According to HSE06, an interstitial H defect in the near-interface region of a HfO<sub>2</sub>/SiO<sub>2</sub>/Si<sub>0.5</sub>Ge<sub>0.5</sub>(001) stack with the Si<sub>0.5</sub>Ge<sub>0.5</sub> strained to match Si (6.7 Å into the Si0.5Ge0.5 from interface 1, the upper (001) face of Si0.5Ge0.5 against SiO2, bonded to 1 Ge + 1 Si at charge +1, bonded to 1 Si at charge -1) (remark: one site in one model; one charge is only metastable; this method missed its lab check) has a defect transition level (0/-1) above E<sub>V</sub> of Si<sub>0.5</sub>Ge<sub>0.5</sub> of -0.02 eV, an energy from the 0/-1 defect transition level up to the Si<sub>0.5</sub>Ge<sub>0.5</sub> CBM of 0.75 eV, a Fermi level above the amorphous SiO<sub>2</sub> VBM at which charge states 0 and -1 have equal formation energy of 4.49 eV, an E<sub>CBM</sub>(a-SiO<sub>2</sub>) − ε(0/-1) of 2.98 eV, a Fermi level above the amorphous HfO<sub>2</sub> VBM at which charge states 0 and -1 have equal formation energy of 3.71 eV and an E<sub>CBM</sub>(a-HfO<sub>2</sub>) − ε(0/-1) of 1.84 eV.
According to HSE06, a germanium dangling bond with two Si back-bonds and one Ge back-bond near the SiO<sub>2</sub>/Si<sub>0.5</sub>Ge<sub>0.5</sub>(001) interface, Si<sub>0.5</sub>Ge<sub>0.5</sub> relaxed (located in Si<sub>0.5</sub>Ge<sub>0.5</sub>, interface 1 at a distance of 1.4 Å) (remark: one site in one model; this method failed its lab check on Si and SiC) has a defect transition level (+1/0) above E<sub>V</sub> of Si<sub>0.5</sub>Ge<sub>0.5</sub> of 0.03 eV and a defect transition level (0/-1) above E<sub>V</sub> of Si<sub>0.5</sub>Ge<sub>0.5</sub> of 0.61 eV.